Simulation summary

Sn6B3O9Br2Cl in No. 146; SevenNet-0 (machine-learned potential); V/N 19.8 Å³/atom